## Pd (R-3m, no. 166)
HSE06 results
remark: doubtful
average Fermi velocity: 3.233 10⁵ m/s